Simulation summary

diamond cubic Si, carbon–vacancy pair (Va(Si)–C(Si)), charge +1, spin 1/2, about C3v symmetry, nucleus: Si with 4 Si at 2.35 to 2.38 Å, 3.4 Å from the atom with the most spin, mean of 3 alike | HSE (remark: sensitive to the k-mesh; the isotropic part lacks core polarization) | principal ²⁹Si hyperfine value (smallest in size): -25.3 MHz | principal ²⁹Si hyperfine value (middle in size): -26.0 MHz | principal ²⁹Si hyperfine value (largest in size): -46.7 MHz